{"formula": "hydroxylated m-HfO₂(1̄11) (2.3 terminal OH/nm², 2.3 bridging OH/nm²)", "case": "reaction Ru(tmm)(CO)3 → RuC7H6O3* (in which the surface's O-H bond parts; Ru(tmm)(CO)3 = tricarbonyl(trimethylenemethane)ruthenium), surface cell area 1.31 nm², p = 10 Pa", "xc": "transition-state theory on ωB97M-V//r²SCAN+rVV10", "remark": "r2SCAN+rVV10 missed its lab check on sticking probabilities", "Arrhenius activation energy referenced to the adsorbed state at 250 °C [eV]": 0.82, "base-10 logarithm of the unimolecular rate constant from the adsorbed state in s⁻¹ at 250 °C": 3.8, "log10 of the rate constant of the reverse reaction in s⁻¹ at 250 °C": 6.0, "log10(forward TOF / s⁻¹) at 250 °C, without the back reaction": -1.8}